Relaxed structures from a DFT study of these cases:
- N on O's site with added F near the interface of amorphous SiO2 on amorphous InGaZnO4
- N on O's site near the interface of amorphous SiO2 on amorphous InGaZnO4

They can include metastable forms and reference structures, such as a clean host or a free molecule. Learned potentials proposed many of the starting structures, and made any amorphous part.

A periodic cell (FGa20In20NO149Si35Zn20, charge +1, net moment 1 μB), relaxed in r2SCAN:
246
Lattice="11 0 0 0 11 0 0 0 26.3236" pbc="T T T"
Si 9.32 10.104 0.11
O 4.75 10.312 0.078
O 7.626 9.996 0.187
O 9.778 0.574 0.433
O 6.726 1.919 0.423
O 1.55 7.511 0.533
Zn 8.848 2.165 0.603
O 4.645 3.785 0.584
Zn 0.468 5.811 0.562
Ga 6.28 0.184 0.731
O 2.165 2.541 0.74
O 2.108 10.457 0.847
In 5.402 5.828 0.918
O 9.564 6.055 0.982
O 6.64 7.498 1.156
O 10.002 9.073 1.195
In 8.635 7.584 1.891
Ga 0.913 8.761 1.911
Zn 3.012 3.912 1.977
In 1.927 1.048 2.213
O 9.057 3.279 2.154
O 1.083 4.784 2.193
O 6.052 10.814 2.498
O 4.295 5.46 2.679
Zn 4.623 9.411 2.697
Ga 10.694 3.662 2.838
O 2.717 8.495 2.843
O 5.977 2.893 3.136
O 10.956 7.546 3.122
O 0.737 10.276 3.195
O 0.478 2.075 3.322
O 3.166 2.557 3.445
Zn 7.851 2.563 3.441
O 3.532 10.962 3.38
O 8.131 8.546 3.662
Ga 5.551 4.56 3.774
Zn 3.667 7.028 3.754
Zn 7.459 10.329 3.802
O 7.023 5.664 3.913
Zn 0.81 5.965 3.87
In 5.072 1.243 4.025
O 8.573 0.884 4.142
Ga 2.273 9.86 4.169
O 5.117 8.279 4.29
O 10.334 4.622 4.445
In 10.649 0.642 4.613
Zn 6.826 7.442 4.837
In 9.909 8.237 4.806
O 2.406 6.212 4.974
Ga 2.559 2.231 5.165
O 6.264 10.93 5.283
O 1.741 0.584 5.448
In 8.359 4.93 5.414
O 7.299 3.108 5.484
O 4.795 4.684 5.454
O 2.584 9.043 5.747
O 10.07 10.005 5.802
O 4.268 1.929 5.948
O 8.567 6.95 5.895
Zn 5.072 9.402 5.973
O 0.127 7.122 6.13
O 10.153 1.942 6.213
O 1.849 3.598 6.197
Zn 10.895 3.745 6.178
In 7.975 1.201 6.276
Ga 3.142 4.997 6.299
Ga 1.856 7.536 6.485
Ga 5.61 3.446 6.665
O 6.234 8.005 6.926
O 9.523 4.772 7.282
In 2.091 10.56 7.305
O 6.75 4.787 7.516
O 2.775 6.335 7.538
Ga 9.881 6.691 7.471
O 4.241 10.238 7.532
O 6.204 1.854 7.585
Zn 10.014 9.918 7.74
Ga 4.586 1.01 7.776
O 4.031 4.001 7.796
O 7.895 10.707 7.883
Zn 5.774 6.355 7.965
Ga 7.413 8.894 8.028
Zn 10.569 1.819 8.197
O 1.439 8.732 8.184
O 8.671 2.184 8.343
O 9.142 8.241 8.283
O 0.36 0.102 8.429
O 2.839 1.372 8.442
Ga 2.565 3.199 8.55
Ga 8.028 3.916 8.577
O 0.73 3.357 8.858
O 0.145 6.293 8.858
Ga 7.173 1.177 9.196
O 3.989 7.979 9.204
In 1.991 7.086 9.391
N 4.852 6.981 9.541
Ga 10.726 4.715 9.643
O 5.152 0.713 9.718
O 6.806 8.891 9.793
O 6.889 3.024 9.894
O 8.894 4.926 9.884
Zn 0.963 9.743 9.979
In 4.863 9.687 10.051
O 3.341 3.261 10.381
Zn 5.242 3.708 10.55
O 7.74 0.489 10.832
O 2.867 10.171 10.825
O 10.347 10.315 10.84
In 3.139 1.202 10.857
F 3.037 5.873 10.885
O 6.187 5.438 11.038
In 8.439 9.464 11.022
O 1.333 8.09 11.156
O 9.774 2.493 11.336
Ga 7.987 5.656 11.349
O 0.395 4.979 11.36
Ga 4.848 6.599 11.51
Zn 2.051 4.016 11.61
O 8.868 7.232 11.738
Ga 10.604 0.914 11.76
O 1.291 1.745 11.85
In 7.771 2.388 11.788
O 4.78 8.455 12.028
O 5.7 2.575 12.278
In 0.197 6.897 12.426
Zn 10.214 3.916 12.632
O 7.979 4.373 12.704
In 2.673 8.961 12.757
O 3.563 1.212 12.982
O 7.616 9.444 12.976
O 4.53 5.625 13.14
O 9.926 0.103 13.353
O 2.197 6.883 13.442
O 5.89 0.146 13.488
Si 5.072 1.555 13.467
O 2.364 4.165 13.506
Ga 5.763 9.182 13.546
O 10.258 5.57 13.729
Zn 8.538 7.838 13.655
O 10.424 8.447 13.656
O 1.365 10.271 13.74
Zn 7.89 0.148 13.887
In 6.137 4.168 13.919
Si 3.069 5.587 13.945
In 1.825 2.021 13.974
O 8.16 2.039 14.084
O 10.781 2.702 14.079
Si 10.827 9.95 14.107
O 6.558 7.677 14.4
O 4.071 9.232 14.483
O 5.171 2.517 14.729
Si 9.44 2.546 14.987
Si 9.749 5.468 15.254
O 8.622 6.664 15.436
O 9.063 4.033 15.539
O 3.372 5.639 15.528
O 6.367 5.255 15.569
Si 6.958 6.712 15.652
O 10.344 10.064 15.667
O 2.093 2.021 15.944
Si 4.051 9.701 16.063
O 9.748 1.574 16.235
O 0.011 5.696 16.202
O 5.395 10.595 16.209
O 7.891 10.803 16.416
O 2.739 10.528 16.473
Si 9.503 0.03 16.65
Si 3.558 5.104 17.049
Si 2.45 1.008 17.12
O 4.385 3.737 17.066
O 6.618 7.39 17.067
O 4.215 8.473 17.082
Si 6.497 0.192 17.218
O 6.292 1.785 17.387
O 2.068 4.917 17.677
Si 0.565 5.51 17.696
Si 4.945 2.525 17.949
Si 5.223 7.504 17.896
O 3.77 1.411 17.991
O 4.413 6.119 17.987
O 1.24 0.926 18.186
O 9.901 10.76 18.178
O 0.57 7.006 18.318
O 10.559 4.555 18.531
O 6.448 10.512 18.685
Si 10.907 0.707 19.047
O 10.065 2.066 19.296
O 5.705 8.085 19.336
O 5.34 3.084 19.423
O 2.602 8.123 19.626
Si 10.322 3.572 19.794
Si 1.162 7.389 19.759
Si 5.855 9.617 19.895
O 4.335 9.992 20.33
O 3.107 3.98 20.441
O 0.279 0.027 20.451
O 0.169 8.395 20.541
O 1.359 6.026 20.589
O 0.64 3.515 20.712
Si 4.69 3.849 20.677
O 9.09 4.106 20.721
O 5.23 5.37 20.865
Si 3.333 8.852 20.885
Si 1.773 4.565 21.113
O 6.725 9.797 21.237
Si 0.609 9.737 21.352
O 2.182 9.607 21.732
O 4.061 7.689 21.765
O 4.959 3.02 22.037
Si 5.013 6.418 22.079
Si 8.815 3.966 22.309
O 6.491 6.952 22.413
O 7.533 3.035 22.572
O 1.931 4.713 22.707
O 10.819 9.848 22.734
Si 6.742 10.37 22.776
O 6.058 0.834 22.877
O 8.903 8.045 22.856
Si 6.096 2.432 23.015
O 10.161 3.421 23.017
O 8.544 5.412 23.059
O 8.32 10.609 23.108
Si 7.853 6.89 23.235
O 4.377 5.585 23.347
Si 9.428 9.485 23.422
O 6.074 9.361 23.827
Si 2.926 5.077 23.91
O 5.754 2.883 24.538
Si 10.576 3.442 24.587
O 2.358 6.364 24.736
O 0.747 2.359 24.834
O 2.977 3.718 24.809
O 7.569 6.941 24.843
O 9.691 9.427 25.009
O 2.819 9.112 25.094
O 2.997 0.942 25.153
O 10.914 4.936 25.174
O 9.139 3.18 25.333
Si 2.253 2.391 25.445
In 8.709 5.276 25.63
In 6.185 8.476 25.64
Si 2.748 7.598 25.718
Si 3.149 10.494 25.918
Si 5.945 3.232 26.104
O 4.303 7.309 26.192
O 6.878 4.571 26.315

A periodic cell (FGa20In20NO149Si35Zn20), relaxed in r2SCAN:
246
Lattice="11 0 0 0 11 0 0 0 26.3236" pbc="T T T"
Si 9.309 10.085 0.121
O 4.739 10.295 0.089
O 7.616 9.972 0.193
O 6.711 1.89 0.403
O 9.756 0.555 0.469
O 1.538 7.473 0.538
Zn 8.828 2.152 0.612
O 4.633 3.746 0.58
Zn 0.438 5.779 0.604
O 2.15 2.497 0.747
Ga 6.272 0.157 0.754
O 2.09 10.427 0.826
In 5.401 5.796 0.94
O 9.532 6.02 1.009
O 6.638 7.469 1.168
O 9.992 9.036 1.185
In 8.628 7.572 1.919
Ga 0.908 8.722 1.923
Zn 2.994 3.87 1.988
In 1.888 0.992 2.219
O 9.045 3.217 2.204
O 1.05 4.718 2.207
O 6.052 10.785 2.518
O 4.295 5.393 2.682
Zn 4.604 9.379 2.724
Ga 10.688 3.592 2.891
O 2.681 8.456 2.859
O 10.93 7.473 3.095
O 5.998 2.827 3.18
O 0.73 10.255 3.151
O 0.46 2.008 3.377
O 3.495 10.919 3.359
Zn 7.85 2.442 3.463
O 3.15 2.533 3.464
Zn 3.65 6.983 3.736
O 8.145 8.538 3.701
Ga 5.547 4.499 3.791
O 7.011 5.619 3.902
Zn 0.781 5.904 3.897
Zn 7.381 10.276 3.922
In 5.027 1.193 4.035
Ga 2.224 9.833 4.195
O 8.543 0.812 4.262
O 5.119 8.201 4.253
O 10.357 4.519 4.52
In 10.634 0.588 4.693
In 9.93 8.155 4.813
O 2.4 6.138 4.921
Zn 6.809 7.39 4.877
Ga 2.566 2.192 5.186
O 6.115 10.86 5.312
O 1.771 0.543 5.436
In 8.39 4.912 5.357
O 4.764 4.602 5.454
O 7.248 3.147 5.601
O 2.685 8.977 5.741
O 10.703 9.778 5.742
O 8.561 6.927 5.88
O 4.266 1.877 5.961
Zn 4.983 9.29 5.985
O 0.126 6.959 6.128
O 10.098 1.877 6.306
O 1.868 3.527 6.295
Ga 3.139 4.988 6.274
In 7.923 1.275 6.401
Zn 10.866 3.669 6.374
Ga 1.825 7.514 6.507
Ga 5.616 3.491 6.742
O 6.241 7.967 6.906
O 9.376 4.729 7.287
In 2.07 10.478 7.287
O 8.321 10.463 7.267
O 2.713 6.261 7.487
Ga 9.9 6.589 7.52
Zn 10.149 9.747 7.623
O 4.253 10.126 7.647
Ga 4.56 0.948 7.728
O 6.162 1.833 7.685
O 6.599 4.896 7.7
Ga 7.527 8.919 7.8
O 4.017 3.904 7.851
O 1.487 8.609 8.174
O 2.806 1.283 8.324
Zn 10.368 1.633 8.315
O 9.166 8.13 8.31
O 0.373 0.014 8.41
Ga 2.374 3.077 8.386
Zn 5.927 6.611 8.388
O 8.509 2.175 8.515
Ga 7.986 3.997 8.618
O 0.53 3.257 8.699
O 0.13 6.118 8.873
O 4.373 7.509 9.17
In 1.963 6.919 9.424
O 6.852 9.316 9.483
Ga 6.835 1.497 9.574
Zn 4.853 4.298 9.688
O 5.088 0.694 9.764
Ga 10.76 4.559 9.795
In 4.773 9.528 9.839
O 6.652 3.355 9.939
O 8.927 4.874 9.995
Zn 0.958 9.736 9.977
N 3.885 6.349 10.074
O 3.069 3.221 10.181
O 6.47 6.532 10.492
O 2.857 10.16 10.693
O 10.298 10.409 10.716
In 3.191 1.215 10.817
In 8.433 9.526 10.816
O 7.838 0.784 10.998
O 1.333 8.12 11.118
Ga 8.022 5.97 11.236
O 0.741 5.043 11.309
O 9.929 2.73 11.363
Ga 4.954 6.694 11.607
Ga 10.532 0.988 11.666
Zn 2.555 4.214 11.682
F 4.718 4.522 11.685
O 9.098 7.398 11.652
In 7.877 2.917 11.804
O 1.301 1.548 11.866
O 4.799 8.619 11.974
O 5.925 2.382 12.357
In 0.18 6.968 12.395
O 7.532 4.835 12.603
Zn 10.94 3.858 12.708
In 2.718 9.05 12.686
O 7.545 9.468 12.689
O 3.674 1.076 12.908
Zn 7.866 0.358 13.213
O 9.928 0.113 13.258
O 4.565 6.188 13.386
Si 5.152 1.529 13.497
O 2.471 4.491 13.516
O 2.11 7.142 13.517
Ga 5.774 9.262 13.534
O 10.304 5.508 13.621
Zn 8.524 8.001 13.572
O 10.42 8.477 13.695
O 5.97 0.138 13.753
In 5.796 4.282 13.783
O 1.349 10.312 13.797
O 8.306 2.157 13.874
In 1.828 1.489 13.951
Si 3.06 5.917 14.039
O 10.955 2.607 14.149
Si 10.773 9.99 14.102
O 6.689 7.874 14.451
O 4.06 9.286 14.489
O 4.982 2.592 14.68
Si 9.503 2.547 14.907
Si 9.779 5.468 15.156
O 8.656 6.648 15.346
O 6.339 5.312 15.431
O 9.14 4.029 15.463
O 3.303 5.859 15.635
Si 6.999 6.729 15.589
O 10.285 10.124 15.643
O 2.156 1.91 15.867
O 0.027 5.714 16.141
Si 4.047 9.682 16.087
O 9.646 1.59 16.197
O 5.33 10.624 16.324
O 2.719 10.456 16.576
O 7.847 10.773 16.586
Si 9.435 0.057 16.654
O 4.328 3.798 17.03
O 4.259 8.405 17.035
Si 2.467 0.985 17.124
Si 3.532 5.185 17.089
O 6.673 7.314 17.062
Si 6.457 0.241 17.28
O 6.267 1.85 17.354
O 2.044 4.968 17.721
Si 0.527 5.529 17.655
Si 4.918 2.587 17.9
Si 5.282 7.484 17.881
O 3.764 1.455 17.987
O 4.438 6.121 18.068
O 1.25 1.015 18.186
O 9.95 10.78 18.154
O 0.49 7.014 18.31
O 10.528 4.557 18.49
O 6.369 10.652 18.792
Si 10.921 0.737 19.029
O 10.049 2.075 19.301
O 5.744 8.133 19.301
O 5.309 3.144 19.381
O 2.542 8.11 19.619
Si 1.087 7.4 19.745
Si 10.313 3.588 19.766
Si 5.816 9.646 19.916
O 0.313 0.054 20.434
O 4.282 9.959 20.354
O 3.11 4.086 20.452
O 0.103 8.428 20.513
O 1.269 6.059 20.62
O 0.643 3.532 20.676
Si 4.69 3.881 20.658
O 9.093 4.123 20.715
O 5.296 5.371 20.886
Si 3.283 8.813 20.885
Si 1.744 4.604 21.108
Si 0.575 9.751 21.334
O 6.67 9.778 21.277
O 4.022 7.644 21.748
O 2.134 9.555 21.749
O 4.946 3.011 22
Si 5.004 6.406 22.091
Si 8.803 3.967 22.297
O 6.456 6.979 22.469
O 7.52 3.03 22.55
O 1.892 4.709 22.71
O 10.768 9.885 22.706
Si 6.696 10.366 22.804
O 6.024 0.836 22.885
O 8.885 8.05 22.869
Si 6.077 2.435 22.994
O 10.141 3.422 23.021
O 8.518 5.411 23.048
O 8.274 10.608 23.137
O 4.354 5.551 23.338
Si 7.84 6.891 23.25
Si 9.401 9.498 23.425
Si 2.904 5.05 23.908
O 6.027 9.374 23.869
O 5.744 2.896 24.518
Si 10.558 3.43 24.592
O 2.352 6.337 24.742
O 0.725 2.341 24.84
O 2.953 3.688 24.804
O 7.575 6.934 24.861
O 9.694 9.444 25.006
O 2.981 0.914 25.143
O 2.825 9.075 25.096
O 10.894 4.92 25.189
O 9.122 3.162 25.341
Si 2.235 2.36 25.449
In 8.695 5.263 25.644
Si 2.74 7.564 25.729
In 6.169 8.456 25.663
Si 3.142 10.466 25.915
Si 5.931 3.208 26.092
O 4.294 7.273 26.212
O 6.866 4.544 26.32

A periodic cell (FGa20In20NO149Si35Zn20, charge +2), relaxed in r2SCAN:
246
Lattice="11 0 0 0 11 0 0 0 26.3236" pbc="T T T"
Si 9.329 10.102 0.119
O 4.737 10.284 0.1
O 7.636 9.964 0.181
O 6.737 1.893 0.418
O 9.765 0.561 0.522
Zn 0.448 5.789 0.549
O 1.538 7.483 0.507
Zn 8.849 2.168 0.61
O 4.662 3.737 0.594
Ga 6.293 0.155 0.713
O 2.167 2.501 0.743
O 2.078 10.412 0.823
In 5.386 5.808 0.851
O 9.538 6.035 0.965
O 6.566 7.519 1.166
O 10.008 9.042 1.183
In 8.585 7.582 1.816
Ga 0.91 8.738 1.861
Zn 3.019 3.868 1.954
In 1.924 0.996 2.198
O 9.082 3.248 2.202
O 1.086 4.74 2.175
O 6.088 10.765 2.486
O 4.311 5.42 2.638
Zn 4.67 9.335 2.63
Ga 10.742 3.596 2.845
O 2.78 8.44 2.784
O 0.012 7.516 3.109
O 6.041 2.801 3.175
O 0.768 10.226 3.185
O 0.506 2.014 3.343
O 3.541 10.908 3.318
Zn 7.905 2.445 3.454
O 3.183 2.543 3.468
O 8.164 8.51 3.626
Ga 5.577 4.5 3.676
Zn 3.703 6.988 3.712
O 7.058 5.588 3.828
Zn 0.837 5.928 3.825
Zn 7.481 10.277 3.805
In 5.076 1.146 3.969
Ga 2.315 9.768 4.107
O 8.617 0.807 4.218
O 5.157 8.22 4.293
O 10.446 4.522 4.502
In 10.71 0.581 4.65
Zn 6.851 7.37 4.762
In 9.94 8.182 4.778
O 2.424 6.168 4.926
Ga 2.607 2.201 5.189
In 8.465 4.901 5.256
O 6.27 10.866 5.275
O 4.832 4.554 5.369
O 1.792 0.571 5.453
O 7.396 3.073 5.546
O 2.586 8.996 5.706
O 8.537 6.913 5.82
O 10.207 9.91 5.818
O 4.334 1.861 5.924
Zn 5.133 9.352 5.984
O 0.141 7.003 6.109
Ga 3.218 5.017 6.172
In 8.034 1.099 6.337
O 10.213 1.864 6.278
Zn 10.915 3.669 6.305
Ga 5.692 3.2 6.431
O 1.978 3.562 6.374
Ga 1.843 7.522 6.511
O 6.128 7.954 7.077
O 9.369 4.73 7.26
In 2.078 10.494 7.278
O 3.026 6.393 7.452
Ga 9.898 6.6 7.47
O 6.223 1.704 7.587
O 4.23 10.101 7.593
O 4.157 3.984 7.748
O 6.404 4.527 7.712
Ga 4.607 0.881 7.835
Zn 9.976 9.831 7.753
O 7.975 10.574 7.883
Zn 4.968 6.785 8.105
O 1.535 8.618 8.139
Ga 7.421 8.765 8.111
O 2.845 1.338 8.307
Zn 10.535 1.684 8.287
O 9.16 8.109 8.274
O 8.649 2.117 8.37
O 0.373 10.976 8.448
Ga 2.474 3.121 8.489
N 5.16 4.803 8.471
Ga 8.011 3.856 8.637
O 0.301 6.146 8.742
O 0.633 3.298 8.819
Ga 7.136 1.162 9.267
In 2.077 7.072 9.45
O 5.13 0.621 9.729
Ga 10.709 4.698 9.681
O 4.168 7.577 9.729
O 6.891 3.007 9.947
O 8.866 4.992 9.855
O 6.818 8.878 9.856
In 4.794 9.552 9.991
Zn 0.944 9.775 10.056
O 3.284 3.213 10.258
Zn 5.237 3.916 10.372
O 6.113 5.775 10.829
O 2.833 10.182 10.797
O 7.717 0.521 10.891
In 3.205 1.2 10.908
F 3.058 5.713 10.87
O 10.317 10.39 10.868
O 1.307 8.097 11.141
In 8.411 9.521 11.114
Ga 7.899 5.787 11.297
O 9.723 2.555 11.361
O 0.386 4.998 11.367
Ga 4.72 6.751 11.476
Zn 2.013 3.931 11.584
O 8.866 7.302 11.74
Ga 10.579 0.985 11.803
O 1.291 1.801 11.845
In 7.708 2.432 11.857
O 4.755 8.557 12.102
O 5.611 2.612 12.245
In 0.165 6.933 12.434
Zn 10.183 3.97 12.64
O 7.812 4.487 12.63
In 2.664 9.013 12.805
O 3.536 1.201 13.019
O 4.505 5.699 13.094
O 7.611 9.502 13.067
O 9.903 0.161 13.385
O 2.173 6.913 13.417
O 5.882 0.213 13.54
Si 5.046 1.61 13.474
O 2.364 4.185 13.469
Ga 5.747 9.245 13.608
O 10.191 5.611 13.722
Zn 8.518 7.872 13.688
O 10.411 8.492 13.657
O 1.341 10.325 13.735
In 6.043 4.261 13.901
Si 3.05 5.614 13.913
Zn 7.859 0.202 14.005
In 1.813 2.065 14
O 8.147 2.112 14.081
O 10.768 2.754 14.08
Si 10.805 9.996 14.117
O 6.522 7.699 14.407
O 4.039 9.272 14.529
O 5.124 2.594 14.719
Si 9.429 2.599 14.996
Si 9.719 5.518 15.267
O 3.368 5.648 15.493
O 8.596 6.714 15.456
O 9.051 4.079 15.555
O 6.353 5.284 15.581
Si 6.926 6.748 15.665
O 10.337 10.096 15.68
O 2.077 2.076 15.966
Si 4.017 9.743 16.106
O 9.733 1.61 16.229
O 10.997 5.754 16.192
O 5.377 10.616 16.232
O 7.877 10.845 16.394
O 2.709 10.582 16.499
Si 9.493 0.068 16.654
Si 3.545 5.123 17.025
Si 2.428 1.063 17.146
O 4.381 3.764 17.06
O 6.58 7.438 17.07
O 4.172 8.52 17.13
Si 6.486 0.214 17.23
O 6.28 1.806 17.391
O 2.052 4.929 17.64
Si 0.558 5.541 17.684
Si 5.19 7.533 17.909
O 3.754 1.455 18.012
Si 4.939 2.559 17.952
O 4.383 6.145 17.97
O 1.209 0.989 18.2
O 9.875 10.802 18.184
O 0.591 7.026 18.326
O 10.545 4.587 18.516
O 6.46 10.521 18.69
Si 10.878 0.75 19.058
O 10.022 2.102 19.306
O 5.353 3.123 19.419
O 5.689 8.095 19.351
O 2.62 8.133 19.652
Si 10.304 3.611 19.784
Si 1.175 7.405 19.77
Si 5.862 9.626 19.902
O 3.102 3.995 20.411
O 4.349 10.014 20.354
O 0.259 0.058 20.453
O 0.179 8.42 20.537
O 1.36 6.045 20.613
O 0.63 3.533 20.69
Si 4.684 3.878 20.667
O 9.09 4.164 20.73
O 5.208 5.404 20.867
Si 3.34 8.878 20.906
Si 1.771 4.57 21.096
O 6.748 9.789 21.236
Si 0.608 9.766 21.344
O 2.18 9.646 21.731
O 4.061 7.721 21.805
O 4.949 3.05 22.03
Si 5.003 6.437 22.092
Si 8.815 3.984 22.311
O 6.488 6.953 22.435
O 7.524 3.064 22.567
O 1.94 4.667 22.696
O 10.815 9.868 22.726
O 6.058 0.848 22.829
Si 6.741 10.383 22.764
O 8.902 8.059 22.887
Si 6.089 2.442 22.989
O 10.153 3.416 23.015
O 8.55 5.419 23.105
O 8.311 10.621 23.13
Si 7.85 6.904 23.254
O 4.372 5.587 23.357
Si 9.433 9.508 23.426
O 6.048 9.396 23.823
Si 2.922 5.055 23.898
O 5.749 2.855 24.528
Si 10.578 3.416 24.58
O 2.325 6.342 24.708
O 0.749 2.334 24.833
O 2.975 3.709 24.825
O 7.558 6.954 24.865
O 9.728 9.472 25.01
O 2.815 9.091 25.071
O 3 0.919 25.157
O 10.912 4.909 25.173
O 9.143 3.15 25.335
Si 2.256 2.37 25.44
In 8.71 5.256 25.589
In 6.15 8.473 25.61
Si 2.727 7.572 25.68
Si 3.139 10.465 25.905
Si 5.954 3.2 26.087
O 4.285 7.279 26.146
O 6.879 4.549 26.293

A periodic cell (FGa20In20NO149Si35Zn20, charge +4), relaxed in r2SCAN:
246
Lattice="11 0 0 0 11 0 0 0 26.3236" pbc="T T T"
Si 9.378 10.055 0.121
O 7.71 10.023 0.187
O 4.673 10.204 0.236
O 6.738 1.852 0.402
Zn 8.784 2.11 0.535
Zn 0.47 5.681 0.506
O 1.592 7.345 0.509
O 9.928 0.522 0.615
Ga 6.273 0.111 0.688
O 2.005 2.348 0.696
O 4.633 3.634 0.672
O 1.926 10.236 0.719
In 5.419 5.758 0.936
O 9.557 5.938 0.969
O 6.642 7.479 1.156
O 10.044 8.98 1.152
In 0.864 0.779 1.584
In 8.65 7.517 1.834
Ga 0.981 8.601 1.838
Zn 2.957 3.584 1.957
O 9.126 3.138 2.143
O 1.104 4.653 2.163
O 6.15 10.829 2.481
Zn 4.632 9.453 2.551
O 4.364 5.458 2.706
O 2.75 8.497 2.748
Ga 10.748 3.56 2.846
O 0.003 7.426 3.058
O 0.665 10.191 3.122
O 0.531 1.955 3.275
O 6.147 2.834 3.336
O 3.571 10.982 3.297
Zn 7.963 2.344 3.391
Zn 3.749 7.084 3.637
O 8.22 8.508 3.639
O 3.41 2.916 3.748
Ga 5.501 4.49 3.79
Zn 0.862 5.863 3.776
Zn 7.471 10.256 3.81
In 5.06 1.191 3.913
O 7.01 5.575 3.942
Ga 2.293 9.92 4.011
O 5.197 8.308 4.208
O 8.669 0.776 4.257
O 10.458 4.421 4.526
In 10.753 0.57 4.696
O 2.468 6.176 4.835
Zn 6.865 7.405 4.781
In 10.01 8.154 4.753
Ga 2.65 2.208 5.221
O 6.272 10.974 5.249
In 8.481 4.89 5.259
O 1.813 0.615 5.456
O 4.908 4.549 5.591
O 2.6 9.023 5.582
O 7.432 3.102 5.805
O 8.617 6.892 5.827
O 10.558 9.803 5.812
Zn 5.116 9.463 5.867
O 0.204 6.875 6.037
O 4.307 1.843 6.087
Ga 3.204 5.051 6.07
In 8.041 1.059 6.365
O 10.249 1.793 6.364
Zn 10.883 3.605 6.366
Ga 1.881 7.519 6.39
Ga 5.71 3.049 6.46
O 2.092 3.584 6.584
O 6.197 8.069 6.906
In 2.046 10.421 7.223
O 9.433 4.677 7.281
O 3.118 6.376 7.376
Ga 9.967 6.555 7.429
O 4.202 10.06 7.576
O 8.209 10.429 7.643
O 6.21 1.604 7.663
Zn 10.095 9.677 7.706
Ga 4.538 0.833 7.864
O 6.924 5.253 7.871
Zn 4.828 7.233 7.94
O 1.528 8.524 7.992
Ga 7.509 8.751 8.024
O 5.057 4.253 8.085
N 5.71 5.335 8.1
O 9.21 8.004 8.303
O 2.77 1.282 8.365
Zn 10.445 1.493 8.388
O 8.61 2.041 8.455
Ga 2.213 3.004 8.496
O 0.42 10.868 8.506
Ga 8.206 3.831 8.656
O 0.384 6.044 8.691
O 0.443 3.191 8.898
Ga 6.984 1.327 9.389
In 2.032 7.116 9.426
Ga 10.718 4.715 9.739
O 4.118 7.655 9.688
O 6.819 8.986 9.744
O 5.034 0.675 9.775
O 6.846 3.175 9.881
O 8.893 5.009 9.914
O 3.23 3.28 10.123
In 4.801 9.597 10.079
Zn 0.89 9.846 10.188
Zn 5.165 3.85 10.61
O 5.991 5.727 10.706
O 7.612 0.605 10.933
In 3.127 1.226 10.896
F 3.045 5.767 10.856
O 2.811 10.189 10.864
O 10.227 10.514 10.866
O 1.241 8.123 11.108
In 8.346 9.589 11.119
Ga 7.797 5.815 11.262
O 9.674 2.637 11.408
O 0.411 5.049 11.397
Ga 4.675 6.765 11.442
Zn 2.025 3.968 11.571
O 8.722 7.345 11.711
O 1.253 1.878 11.822
Ga 10.528 1.063 11.858
In 7.681 2.507 11.935
O 5.541 2.572 12.137
O 4.771 8.558 12.09
In 0.162 6.97 12.463
O 7.638 4.558 12.626
Zn 10.241 4.014 12.674
In 2.662 9.053 12.846
O 3.481 1.24 13.002
O 4.494 5.721 13.071
O 7.579 9.558 13.083
O 9.86 0.211 13.411
Si 5 1.638 13.429
O 2.17 6.951 13.409
O 5.833 0.25 13.544
O 2.35 4.222 13.45
O 10.356 8.536 13.608
Ga 5.739 9.26 13.633
O 10.119 5.66 13.71
Zn 8.471 7.884 13.664
O 1.294 10.356 13.703
Si 3.044 5.645 13.909
In 1.798 2.112 14.021
In 6.014 4.361 14.016
Zn 7.801 0.234 14.095
O 8.116 2.155 14.095
O 10.752 2.773 14.092
Si 10.763 10.027 14.11
O 6.521 7.703 14.404
O 4.034 9.274 14.534
O 5.1 2.656 14.645
Si 9.408 2.627 15.015
Si 9.702 5.56 15.284
O 3.397 5.653 15.476
O 8.6 6.768 15.494
O 9.033 4.115 15.55
O 6.363 5.35 15.691
Si 6.936 6.818 15.716
O 10.318 10.101 15.675
O 2.103 2.139 15.969
Si 4.001 9.756 16.121
O 9.71 1.619 16.227
O 0.011 5.765 16.168
O 5.383 10.596 16.238
O 7.863 10.853 16.39
O 2.702 10.629 16.453
Si 9.483 0.073 16.661
O 4.4 3.769 17.046
Si 3.563 5.13 17.022
Si 2.425 1.097 17.136
O 6.558 7.562 17.078
O 4.116 8.541 17.156
Si 6.475 0.206 17.254
O 6.267 1.8 17.38
O 2.065 4.935 17.613
Si 0.567 5.537 17.671
Si 5.165 7.571 17.927
O 3.746 1.468 18.014
Si 4.939 2.565 17.958
O 4.404 6.157 17.953
O 1.184 1.013 18.153
O 9.869 10.797 18.183
O 0.598 7.008 18.336
O 10.552 4.566 18.478
O 6.441 10.527 18.719
Si 10.88 0.752 19.046
O 10.008 2.091 19.295
O 5.356 3.126 19.42
O 5.664 8.102 19.376
O 2.622 8.091 19.686
Si 10.303 3.602 19.756
Si 1.162 7.389 19.789
Si 5.84 9.63 19.937
O 0.315 0.063 20.422
O 3.114 4.057 20.382
O 4.326 10.003 20.389
O 0.165 8.428 20.523
O 0.636 3.518 20.653
Si 4.687 3.887 20.665
O 9.082 4.156 20.695
O 1.309 6.041 20.662
O 5.262 5.393 20.888
Si 3.334 8.846 20.939
Si 1.763 4.559 21.087
Si 0.614 9.769 21.325
O 6.715 9.772 21.286
O 4.067 7.693 21.84
O 2.168 9.606 21.762
O 4.907 3.035 22.027
Si 5.017 6.413 22.116
Si 8.794 3.966 22.269
O 6.485 6.959 22.506
O 7.483 3.08 22.555
O 1.946 4.578 22.692
O 10.789 9.917 22.684
Si 6.712 10.383 22.806
O 6.031 0.847 22.853
O 8.914 8.065 22.914
Si 6.055 2.443 22.985
O 10.125 3.36 22.962
O 8.575 5.402 23.081
O 8.281 10.621 23.17
Si 7.886 6.883 23.257
O 4.382 5.522 23.356
Si 9.435 9.531 23.41
Si 2.942 4.957 23.882
O 6.021 9.437 23.917
O 5.715 2.847 24.536
Si 10.562 3.334 24.515
O 2.346 6.222 24.723
O 0.724 2.228 24.754
O 2.977 3.601 24.819
O 7.623 6.91 24.879
O 9.8 9.549 24.991
O 2.882 8.967 25.065
O 2.978 0.808 25.163
O 10.895 4.807 25.153
O 9.126 3.054 25.28
Si 2.227 2.269 25.387
In 8.704 5.18 25.584
In 6.182 8.369 25.604
Si 2.778 7.45 25.676
Si 3.11 10.352 25.907
Si 5.91 3.159 26.099
O 4.337 7.172 26.149
O 6.852 4.496 26.32
